First-principles data

Q: What does r²SCAN give for an O atom (bonded to 3 In and 1 Zn; 3.86 Å from the defect) at interstitial H (charge -1; as H on metal; nearest metals Ga at 1.6 Å, Zn at 1.8 Å, Zn at 2.5 Å, Ga at 2.6 Å and Zn at 2.7 Å) in a-InGaZnO4 obtained at a quenching rate of 3 K ps⁻¹ (remark: not checked against measurements; a learned potential made the glass; usually not the lowest form at this charge; without the cell's charged background, about 0.2 eV higher per unit of positive charge; with the core hole its sign may differ)?
A: The initial-state O 1s binding-energy shift (relative to its element's mean in the defect-free film) is -0.10 eV and the initial-state O 1s binding-energy shift (relative to the same atom without the defect) is -0.02 eV.